Within r²SCAN, Ca₂Ni₂O₅ [No. 123] is found to have a N(E) within ~0.2 eV of E_F of 0.409 states/eV per atom.

Pt₃Ni₃GeSi₂ [No. 119] (at 4 GPa) was studied in MS0, where its N(E) within ~0.2 eV of E_F equals 0.309 states/eV per atom.

SbGaSe₂Te [No. 160] (at 4 GPa) was studied in DFT-LDA (remark: doubtful: the average over energy may be far from the value at the Fermi level itself, and can even change the other way), where its N(E) within ~0.2 eV of E_F equals 0.279 states/eV per atom.

VRhCoIr [Pmmm] was studied in MGGAC, where its N(E) within ~0.2 eV of E_F equals 0.512 states/eV per atom and its average Fermi velocity equals 4.564 10⁵ m/s.

Within GGA-PBEsol, NiAl2Cu3 [Pmmm] is found to have a N(E) within ~0.2 eV of E_F of 0.295 states/eV per atom, a G_VRH of 59.67 GPa, a Hill-averaged Young's modulus of 159.1 GPa, a Poisson's ratio (Hill) of 0.333, a longitudinal sound velocity v_l (polycrystalline) of 5.815 km s⁻¹ and a v_t (polycrystal) of 2.910 km s⁻¹.

Sc₅Bi₄Se [No. 87] was studied in r²SCAN, where its N(E) within ~0.2 eV of E_F equals 0.312 states/eV per atom.

Mo₂CrRuN₄ [No. 164] was studied in GGA-PBEsol, where its N(E) within ~0.2 eV of E_F equals 0.684 states/eV per atom.

Within OFR2, RhAl₅ [No. 123] is found to have a N(E) within ~0.2 eV of E_F of 0.340 states/eV per atom.